formula & case & method & remark & result \\
\hline
GaMe2(OiPr) adsorbed on α-cristobalite SiO2(101) with 4.9 single silanols per nm² & coverage 0.61 per nm², intact & r2SCAN+rVV10 & - & adsorbate charge state from Bader charge analysis (net charge, electron gain negative) 0.06 e; vacuum-level change caused by the adsorbate -0.38 eV \\
gas-phase reaction H2O + Si(OH)3(Si(OH)3) → SiH(OH)3 + Si(OH)4 & second reactant: a molecular model of an oxygen vacancy, which is an Si-Si bond; surface modeled: silica & transition-state theory with Eckart tunneling on PW6B95-D3(BJ)//ωB97X-D3(BJ) & not checked against measurements & log₁₀ of the second-order rate constant (cm³ molecule⁻¹ s⁻¹) in the infinite-pressure limit at 100 °C -31.6; log₁₀ of the second-order rate constant (cm³ molecule⁻¹ s⁻¹) in the infinite-pressure limit at 200 °C -27.9; log₁₀ of the second-order rate constant (cm³ molecule⁻¹ s⁻¹) in the infinite-pressure limit at 300 °C -25.5; log₁₀ of the second-order rate constant (cm³ molecule⁻¹ s⁻¹) in the infinite-pressure limit at 400 °C -23.8 \\